{"formula": "Nb/Ta(100) (single adatom)", "xc": "r2SCAN+rVV10", "distance to the nearest Ta atom (at its lowest site) [Å]": 2.64, "height above the clean surface's outermost atom (at its lowest site) [Å]": 1.51, "Bader charge (at its lowest site) [e]": -0.30, "magnitude of its Hirshfeld spin moment (at its lowest site) [μB]": 0.00}